Computed values

[r2SCAN+rVV10] initially clean Pd(111) after adsorption of 7.6 H atoms per nm², simulation cell with a 0.79 nm² cross-section parallel to the surface (remark: from a provisional projection; its electronic state is in doubt; r2SCAN+rVV10's magnetism here may be an artefact): mean hydrogen–palladium ICOHP for added hydrogen bound to 3 palladium atoms in a face-centered cubic hollow site = -1.69 eV, average H-Pd bond order (ICOBI) for added H at an fcc hollow site bonded to 3 Pd = 0.25
[PBEsol ΔSCF on r2SCAN+rVV10 geometries] amorphous Al2O3 with 7.2 OH per nm², C atom (bonded to H, C and N; 2.2 Å above the adsorbate-free surface's top heavy atom) of intact adsorbed imidazole, coverage 0.90 per nm² (remark: one small patch, and a learned potential made the glass; the surface is metastable, as it has a lower form): C 1s BE (vs. E_vac of the adsorbate-free surface, one-point calibration to experiment) = 291.90 eV
[DFT (r2SCAN)] low-density a-InGaZnO4 (ρ = 5.53 g/cm³), Zn atom (bonded to 4 O; 2.36 Å from the defect) at interstitial H (charge -1; as a hydroxyl; nearest metals Zn at 2.4 Å, Ga at 2.4 Å, Ga at 2.5 Å, Ga at 2.6 Å and In at 2.7 Å) (remark: such values missed their lab check; a learned potential made the glass; metals trap two of the electrons, and in HSE06 such forms are almost never as stable as charge +1; includes a lasting rearrangement of the glass): QCC C_Q for Zn-67 = 15.2 MHz, quadrupolar asymmetry parameter η_Q = 0.64
[ωB97M-V//ωB97X-D3(BJ)] the gas-phase dissociation YS → Y + S (remark: not checked against measurements; an atom's spin-orbit lowering may be too small): BDE at 0 K = 5.13 eV
[r2SCAN on PBEsol geometries] Mo in Im-3m, No. 229, boron interstitial at a screw dislocation with Burgers vector b = 1/2⟨111⟩, dislocation with b = 1/2⟨111⟩ lying along ⟨111⟩, defect–image distance 8.1 Å along the line (remark: this method missed its lab check in other metals): dislocation binding energy E_b (E_b > 0 means attraction) = 1.81 eV
[HSE06+rVV10 on r2SCAN+rVV10 geometries] Na single atom on freestanding 1H-MoS2 (monolayer) with a 21.8° tilt grain boundary of 5-7 dislocation cores and Mo-Mo bonds, initial adsorption site, periodic layer of 120 atoms per supercell (remark: the cell has a second, opposite boundary): energy of the highest occupied state referenced to the atom-side vacuum level = -5.47 eV, ε_LUMO relative to E_vac on the atom's side = -4.81 eV
[PBEsol on HSE06 geometries] alpha-quartz SiO2 in P3221, Cu on Si's site, charge -2, spin 1/2, about C2 symmetry, nucleus: Cu with 4 O at 1.87 to 1.93 Å, part of the defect and with the most spin (remark: transition-metal guests' couplings missed their lab check; the orbital term is left out, and may be large): dipolar ⁶³Cu hyperfine coupling A_dip (A∥ = A_iso + 2A_dip) = -228 MHz
[r2SCAN on r2SCAN+rVV10 geometries] Ru(0001), with a full layer of H in fcc hollows, C atom (in C6H19N2Si, which has no bond to the surface; bonded to 3 H and Si; C-Si 1.84 Å) of reacted SiMe2(NMe2)2 (turned into C6H19N2Si (with H from the slab, with no bond to the surface)), coverage 0.99 per nm² (remark: other products may be lower): Bader charge on C in the ground state = -0.78 e
[scalar-relativistic MP2] single gas-phase pair of neutral He and Ti atoms, lowest state found, head-on (180° c.m. scattering), c.m. energies (remark: not checked against measurements): r_min(E = 1 eV) = 1.793 angstrom, r_min(E = 3 eV) = 1.374 angstrom, r_min(E = 10 eV) = 1.079 angstrom, r_min(E = 30 eV) = 0.815 angstrom, r_min(E = 100 eV) = 0.547 angstrom, r_min(E = 300 eV) = 0.3667 angstrom
[rev-vdW-DF2//r2SCAN+rVV10] InF3(01-12), ligand transfer F* + AlCl(CH3)2 → Cl* + AlF(CH3)2, which hands Cl to a top In atom (originally bonded to 6 F), simulation cell with a 1.17 nm² cross-section parallel to the surface (remark: r2SCAN+rVV10 missed its lab check on barriers; a higher saddle may lie on the way; a lower path may exist; the barrier may be largely the molecule's release from another site; the saddle may be that of another motion): activation energy from the adsorbed state = 0.94 eV, transition state energy with respect to the separated reactants = -0.98 eV
[r2SCAN ΔSCF] amorphous In-Ga-Zn oxide (In:Ga:Zn = 5:1:3), In atom (with a share of the trapped electrons; neighbours O at 2.11, 2.14, 2.16 and 2.16 Å; nearest metal In at 2.80 Å; 5.32 Å from the defect) at interstitial H (charge -1; as a hydroxyl; nearest metals Ga at 2.4 Å, Ga at 2.6 Å, Zn at 2.6 Å, In at 2.7 Å and In at 2.8 Å) (remark: not checked against measurements; a learned potential made the glass; it may ionize in a larger cell; metals trap two of the electrons, and in HSE06 such forms are almost never as stable as charge +1; includes a lasting rearrangement of the glass; without the cell's charged background, about 0.2 eV higher per unit of positive charge): In 3d XPS binding energy shift vs. the mean over In atoms in the defect-free film = -0.60 eV
[LAK on r2SCAN geometries] amorphous oxide with a metal composition of In:Ga:Zn = 4:1:1, Ga atom (bonded to 4 O; to 5 O without the defect; 2.31 Å from the defect) at an O vacancy (charge +2; the missing O was bonded to 2 In, 1 Ga and 1 Zn; nearest metals Ga at 2.3 Å, In at 2.3 Å, In at 2.5 Å, Zn at 2.7 Å and In at 3.6 Å) (remark: such values missed their lab check; a learned potential made the glass; includes a lasting rearrangement of the glass): ⁷¹Ga C_Q = -8.1 MHz
[DFT-LDA] uncharged 180° domain wall in an NbOI2-type monolayer of NbOI2, at +4% strain along the metal-oxygen chain axis with the other axis held, started between two pairs of chains, two walls per 2 cells (remark: not checked against measurements; the wall may be at a saddle, and functionals differ widely): domain wall formation energy (< 0 when stripe domains are lower in energy) = 0.41 meV/Å, ratio of the peak polar displacement between domain walls to that of the monodomain layer = 0.99
[r2SCAN-D4//ωB97X-D3(BJ)] splitting of a free MoOBr2 molecule into neutral MoBr2 and O fragments (remark: not checked against measurements): BDE at 0 K = 6.75 eV
[rev-vdW-DF2] solid Si2H6O (SMILES [SiH3]O[SiH3]), crystal type: molecular, space group: P212121, formula units per primitive cell: 4: average silicon–oxygen bond length = 1.660 angstrom, minimum intermolecular Si–O distance = 2.96 angstrom, nearest Si–Si distance between neighbouring molecules = 3.83 angstrom, minimum intermolecular Si–H distance = 3.00 angstrom
[a mean-field microkinetic model on optB88-vdW//rev-vdW-DF2 (worse than guessing on published processes)] thermal ALD of CuAl2 on Al-terminated θ-CuAl2(001) from [CuI]3, then Al(N(CH3)2)3, then H2, doses: 10 Pa for 2 s then 100 Pa for 10 s then 100 Pa for 10 s, with 5 s purges (remark: this model missed its lab check; growth from the precursor alone may be false; saturation is unsure, as dense layers rebuild the surface; unlimited, CVD-like growth from an endless supply of gas, off the film's composition, with solid C favoured): net Al GPC at 200 °C = 0.40 atoms/nm², net Cu GPC at 200 °C = 4.7 atoms/nm², net Al GPC at 300 °C = 4.1 atoms/nm², net Cu GPC at 300 °C = 9.3 atoms/nm², net Al GPC at 400 °C = 6.0 atoms/nm², net Cu GPC at 400 °C = 14 atoms/nm²